Within GGA-PBE, the neutral cobalt vacancy in Co1 O2 Pt1 (space group R3̄m) (calculated in a cell of 28 atoms) is found to have a density of states within about 0.4 eV of the Fermi level of 0.467 states/eV per atom.

Within GGA-PBE, ordered Sn₀.₃₁₂₅Ge₀.₆₈₇₅ (space group Pmm2) (remark: doubtful) is found to have a density of states within about 0.4 eV of the Fermi level of 0.068 states/eV per atom.

Within GGA-PBEsol, Ge substituting for Si in fluorite-type CoSi2 (space group Fm-3m) (6.25% Ge) is found to have a density of states within about 0.4 eV of the Fermi level of 0.353 states/eV per atom.

Within WC, HfWTi2O8 (space group Pmm2) is found to have a density of states within about 0.4 eV of the Fermi level of 0.137 states/eV per atom.

Within GGA-PBEsol, MnCuSb (space group F-43m) (remark: not the ground state) is found to have a density of states within about 0.4 eV of the Fermi level of 0.530 states/eV per atom, a spin polarisation near the Fermi level of -33.81 % and a largest spin moment on one atom of 3.794 μB. In the lab, MnCuSb (F-43m) shows an ordered moment of 3.9 μB (cubic, for Mn, 4.2 K).

C1 N1 Zr3 (space group R3c) was studied in AM05, where its density of states within about 0.4 eV of the Fermi level equals 0.610 states/eV per atom.

Within GFN1-xTB (tight binding), an isolated sheet of niobium diselenide (NbSe₂) (in-plane strain εxx = εyy = +2.4%) is found to have a density of states within about 0.4 eV of the Fermi level of 1.058 states/eV per atom.

Within GGA-PBEsol, copper-site iron (12-fold site) in cuprostibite (dicopper antimonide) (1 out of 16) is found to have a density of states within about 0.4 eV of the Fermi level of 0.368 states/eV per atom, a spin polarisation near the Fermi level of -14.79 % and a largest spin moment on one atom of 1.866 μB.

CoNiSi4 (space group Pmmn) was studied in GGA-PBE, where its density of states within about 0.4 eV of the Fermi level equals 0.203 states/eV per atom.

Ge3Sn3Si2 (space group Cm) was studied in PW91, where its density of states within about 0.4 eV of the Fermi level equals 0.078 states/eV per atom.

The neutral selenium vacancy (site 2 of 4) in Cu2 Fe1 S1 Se2 (space group P3m1) (calculated in a cell of 36 atoms) was studied in RPBE, where its density of states within about 0.4 eV of the Fermi level equals 0.579 states/eV per atom, its spin polarisation near the Fermi level equals -2.63 %, its net spin moment of the cell equals 10.28 μB and its largest spin moment on one atom equals 2.612 μB.

Within PBE+D3(BJ), As substituting for Te in InGaTe2 (space group R-3m) (12.5% As) is found to have a density of states within about 0.4 eV of the Fermi level of 0.356 states/eV per atom.

Within RPBE, a neutral silicon antisite on the germanium site in C1 Ge3 Si4 (space group P4̄3m) (calculated in a cell of 32 atoms) is found to have a density of states within about 0.4 eV of the Fermi level of 0.077 states/eV per atom.

Within GGA-PBEsol, Pb1 Ta3 (space group Pm3̄n) (remark: doubtful) is found to have a density of states within about 0.4 eV of the Fermi level of 0.883 states/eV per atom.

Within LDA, the neutral tellurium vacancy (next to 3 Sc) in Sb1 Sc1 Se1 Te2 (space group R3m) (-1% biaxial strain in the (0001) plane of the ordered structure, 35-atom supercell) (remark: doubtful) is found to have a density of states within about 0.4 eV of the Fermi level of 0.277 states/eV per atom.

In1 Nb1 Se2 Te2 (space group P2/m) was studied in PBE+D3(BJ), where its density of states within about 0.4 eV of the Fermi level equals 0.435 states/eV per atom, its shear modulus (Hill average) equals 21.21 GPa, its Young's modulus (Hill average) equals 54.16 GPa and its Poisson's ratio (Hill average) equals 0.277.